Computed values

Co-Ni compound Co$_{2}$Ni (P-3m1), on the lattice of Co2Pt by DFT (LDA) -> density of states within about 0.2 eV of the Fermi level 1.214 states/eV per atom, mean Fermi velocity 2.765 10⁵ m/s, spin polarisation near the Fermi level -71.85 %, largest spin moment on one atom 1.735 μB
titanium vanadium molybdenum oxide TiVMo$_{2}$O$_{6}$ (R3), +2% uniaxial strain along [0001] by DFT-r2SCAN -> density of states within about 0.2 eV of the Fermi level 0.357 states/eV per atom, largest spin moment on one atom 1.629 μB, uniaxial stress, positive in tension 3.417 GPa
Cu-Au-Sn compound CuAuSn (I4/mmm), +3% biaxial strain in the (001) plane, other dimensions held by v2-sregTM -> density of states within about 0.2 eV of the Fermi level 0.329 states/eV per atom
Y2PdAu3Ga4 (P-4m2), on the lattice of Y2PdCu3Ga4 by DFT-HSE06 -> density of states within about 0.2 eV of the Fermi level 0.376 states/eV per atom
Cr-Cu compound CrCu$_{3}$ (Pmmn) by PBEsol+SOC (remark: not the ground state) -> density of states within about 0.2 eV of the Fermi level 0.720 states/eV per atom, largest spin moment on one atom 3.003 μB, largest orbital moment on one atom, in size 0.023 μB
MoPt2 (Immm), -2% biaxial strain in the (010) plane by DFT-r2SCAN -> density of states within about 0.2 eV of the Fermi level 0.583 states/eV per atom, mean Fermi velocity 5.690 10⁵ m/s, energy relative to the unstrained cell 17.37 meV/atom, mean in-plane stress, positive in tension -9.752 GPa
VNbWRu3 (P4mm), +1.6% biaxial strain in the (001) plane, other dimensions held by DFT-r2SCAN -> density of states within about 0.2 eV of the Fermi level 0.845 states/eV per atom, energy relative to the unstrained cell 11.84 meV/atom, mean in-plane stress, positive in tension 7.999 GPa
Ta7Co (Im-3m), on the lattice of V7Co by DFT-HSE06 -> density of states within about 0.2 eV of the Fermi level 0.506 states/eV per atom, spin polarisation near the Fermi level 11.20 %, largest spin moment on one atom 1.248 μB
Ti4Pd3Au (Pm) by AM05 -> density of states within about 0.2 eV of the Fermi level 1.331 states/eV per atom, spin polarisation near the Fermi level 19.42 %, largest spin moment on one atom 0.381 μB
cesium gold iridium chloride Cs$_{2}$AuIrCl$_{6}$ (Fm-3m) by DFT (LDA) -> density of states within about 0.2 eV of the Fermi level 0.867 states/eV per atom
B2 RhAl (Pm-3m), +2% biaxial strain in the (110) plane, other dimensions held by TPSS -> density of states within about 0.2 eV of the Fermi level 0.336 states/eV per atom, mean Fermi velocity 4.972 10⁵ m/s, energy relative to the unstrained cell 15.06 meV/atom, mean in-plane stress, positive in tension 8.646 GPa
Zr-V compound Zr$_{4}$V$_{5}$ (I4/mmm) by DFT-r2SCAN -> density of states within about 0.2 eV of the Fermi level 1.119 states/eV per atom, spin polarisation near the Fermi level -26.03 %, largest spin moment on one atom 2.046 μB
Nb4RhCu (Cmmm) by r²SCAN-L -> density of states within about 0.2 eV of the Fermi level 1.089 states/eV per atom
chrome carbide (Cr$_{3}$C$_{2}$) (Cmcm), +2.4% uniaxial strain along [010] by DFT-HSE06 -> density of states within about 0.2 eV of the Fermi level 0.396 states/eV per atom, energy relative to the unstrained cell 7.130 meV/atom, uniaxial stress, positive in tension 11.05 GPa
Hf-Mn-Zn compound HfMn$_{2}$Zn$_{3}$ (P4/mmm) by DFT-r2SCAN (remark: not the ground state) -> density of states within about 0.2 eV of the Fermi level 0.561 states/eV per atom, spin polarisation near the Fermi level -21.89 %, shear modulus (Hill average) 41.58 GPa, Young's modulus (Hill average) 109.1 GPa, elastic constant C11 120.1 GPa, elastic constant C12 92.31 GPa
Hf-Ru-Ga compound Hf$_{4}$Ru$_{5}$Ga (P4/mmm) by DFT-r2SCAN -> density of states within about 0.2 eV of the Fermi level 0.195 states/eV per atom, shear modulus (Hill average) 106.3 GPa, Young's modulus (Hill average) 273.2 GPa, elastic constant C11 399.6 GPa, elastic constant C12 113.6 GPa, elastic constant C13 117.8 GPa